Simulation summary

Boltzmann equation in r2SCAN+U gives MgMo2O5 (Cmcm) an average frequency-normalised phonon broadening at 300 K at the r2SCAN+U level of 3.0 %.